At the r²SCAN level, SmScS3 in Pnma shows a bulk modulus of 81 GPa.
According to r²SCAN, orthorhombic Pt₁₁Ge₆ in C222 has a bulk modulus of 174 GPa.
According to r²SCAN, ReSb5O12(SO4)4 in P-1 has a bulk modulus of 32 GPa.
At the r²SCAN+rVV10 level, hexagonal W₃TlTe₃ in P6₃/m shows a bulk modulus of 45 GPa.
At the r²SCAN level, tetragonal ZrYAs in P4/nmm shows a bulk modulus of 96 GPa.
According to r²SCAN+U, paramelaconite (Cu₄O₃) has a bulk modulus of 137 GPa.
At the r²SCAN level, rhombohedral Zr₈Cu₃N₁₂ in R3̄m shows a bulk modulus of 175 GPa.
At the r²SCAN level, LuCoP in Pnma shows a bulk modulus of 145 GPa.
According to r²SCAN, trigonal Hf₃AlN₅ in P3̄1m has a bulk modulus of 134 GPa.
According to r²SCAN, TaMoN in P4/nmm has a bulk modulus of 323 GPa.
At the r²SCAN level, orthorhombic SnHfCa₃O₇ in Pmc2₁ shows a bulk modulus of 148 GPa.
According to r²SCAN, La(OH)2F in P21/m has a bulk modulus of 60 GPa.
According to r²SCAN, monoclinic Bi₆Sn₉OSe₂ in Cm has a bulk modulus of 27 GPa.
According to r²SCAN, tetragonal CuLiI₂ in I4̄2d has a bulk modulus of 25 GPa.
According to r²SCAN+rVV10, MgZnBe2Te4 in I-4 has a bulk modulus of 52 GPa.
At the r²SCAN+U level, hexagonal Al₇Fe₄CsO₁₇ in P6₃/mmc shows a bulk modulus of 155 GPa.
According to r²SCAN, tetragonal ordered HfRu₂Sn₀.₅Si₀.₅ in P4/mmm has a bulk modulus of 231 GPa.
According to r²SCAN+rVV10, MnIn22SiAs8Se24 in Cm has a bulk modulus of 33 GPa.
At the r²SCAN+U level, Zr10IrVO24 in P1 shows a bulk modulus of 192 GPa.
At the PBEsol level, orthorhombic HfSc₃CsGeN₃ in Cmcm shows a bulk modulus of 38 GPa.
According to r²SCAN+rVV10, monoclinic ordered Hg₀.₂₅Zn₀.₇₅GaAsTe in Pm has a bulk modulus of 60 GPa.
At the r²SCAN level, LaW2O7 in I4/mmm shows a bulk modulus of 68 GPa.
According to r²SCAN, orthorhombic PtNiGe₂ in Pmn2₁ has a bulk modulus of 151 GPa.
At the r²SCAN level, rhombohedral IrRe₃Y₂ in R3̄m shows a bulk modulus of 210 GPa.